First-principles data

We ran DFT (PBEsol) on Eu3 Mg4 Y1 (P4/mmm, #123) and found that its minimum optical phonon frequency ω_min at the Γ point (imaginary modes negative) is 51.72 1/cm.
We ran PET-OMat-S (machine-learned potential) on Pd5 Pt3 (I-4m2, #119) and found that its minimum optical phonon frequency ω_min at the Γ point (imaginary modes negative) is 82.46 1/cm.
We ran EAM (force field) on Al3 Cu2 Pt1 (P4/mmm, #123) (remark: doubtful: it relaxed to a cell whose proportions differ from the given one's by over 8%) and found that its minimum optical phonon frequency ω_min at the Γ point (imaginary modes negative) is 82.00 1/cm.
When CuAu6In2 (C2/m) is calculated with SevenNet-l3i5 (machine-learned potential), the minimum optical phonon frequency ω_min at the Γ point (imaginary modes negative) is 27.51 1/cm.
We ran PET-OMAD-S (machine-learned potential) on Ta4 Ti5 (I4/mmm, #139) and found that its minimum optical phonon frequency ω_min at the Γ point (imaginary modes negative) is -42.30 1/cm.
We ran PET-OMat-S (machine-learned potential) on B2 Ir3 U1 (P6/mmm, #191) (uniaxial strain ∥ [0001]: +1%) and found that its minimum optical phonon frequency ω_min at the Γ point (imaginary modes negative) is 59.40 1/cm.
We ran MACE-MPA-0 (machine-learned potential) on Hf1 N8 O4 Ti7 (Imm2, #44) and found that its minimum optical phonon frequency ω_min at the Γ point (imaginary modes negative) is 95.52 1/cm.
We ran PET-OMat-S (machine-learned potential) on Hf1 Ta3 V4 (P4/mmm, #123) and found that its minimum optical phonon frequency ω_min at the Γ point (imaginary modes negative) is 79.35 1/cm.
When Al3 O14 Si2 Sr3 V1 (P321, #150) is calculated with CHGNet 0.3.0+D3(BJ) (machine-learned potential), the minimum optical phonon frequency ω_min at the Γ point (imaginary modes negative) is 54.81 1/cm.
When Li7 Ni2 (P-31m, #162) is calculated with MACE-MPA-0 (machine-learned potential), the minimum optical phonon frequency ω_min at the Γ point (imaginary modes negative) is -61.37 1/cm.
We ran PET-OMat-S (machine-learned potential) on LiSeAsS (Cm) and found that its minimum optical phonon frequency ω_min at the Γ point (imaginary modes negative) is -43.39 1/cm.
We ran rVV10 on C14H14N4S4 (P-1, #2) and found that its minimum optical phonon frequency ω_min at the Γ point (imaginary modes negative) is 56.74 1/cm.
When Nb1 O1 Ta1 (P4mm, #99) is calculated with rVV10, the minimum optical phonon frequency ω_min at the Γ point (imaginary modes negative) is 75.06 1/cm.
When Ag1 Al2 Cu3 Ni2 (R3m, #160) is calculated with SevenNet-l3i5 (machine-learned potential), the minimum optical phonon frequency ω_min at the Γ point (imaginary modes negative) is 72.81 1/cm.
When As1 Pt5 Sc1 (P4/mmm, #123) is calculated with MACE-MPA-0 (machine-learned potential), the minimum optical phonon frequency ω_min at the Γ point (imaginary modes negative) is 74.67 1/cm.
When Ca1 Ga2 La2 Ni4 (C2/m, #12) is calculated with MACE-MPA-0 (machine-learned potential), the minimum optical phonon frequency ω_min at the Γ point (imaginary modes negative) is 50.44 1/cm.